According to DFT-PBEsol, Mo₂ZrHf (Fm-3m) has a lowest zone-centre optic mode frequency (negative when imaginary) of 112.6 cm-1.

At the SevenNet-0 (machine-learned potential) level, Sc₄B₂SbTe (P-6m2) shows a lowest zone-centre optic mode frequency (negative when imaginary) of 54.42 cm-1.

According to hybrid DFT (HSE06), Zn₂Si (Fm-3m) (under biaxial strain of -2% in the (001) plane) has a lowest zone-centre optic mode frequency (negative when imaginary) of 133.1 cm-1.

According to DFT (r2SCAN), Ga₂Ag₂SeSTe₂ (P1) has a lowest zone-centre optic mode frequency (negative when imaginary) of 27.57 cm-1.

According to DFT-PBEsol, Ga₅Y₃O₄ (C2) has a lowest zone-centre optic mode frequency (negative when imaginary) of -148.2 cm-1.

According to DFT-PBEsol, Ba₃STe₂ (I4/mmm) has a lowest zone-centre optic mode frequency (negative when imaginary) of 36.46 cm-1, a mean high-frequency relative permittivity of 5.933 and a n∞ (orientational average) of 2.436.

At the rVV10 level, PtSnZrS₆ (P3m1) (+2.25% [1-100]/[0001] shear strain) shows a lowest zone-centre optic mode frequency (negative when imaginary) of 22.57 cm-1.

According to DFT-PBEsol, AlYB (Cmcm) has a lowest zone-centre optic mode frequency (negative when imaginary) of 101.6 cm-1, an electron-phonon coupling strength λ of 0.425 and an electron MFP at 300 K of 6.454 nm.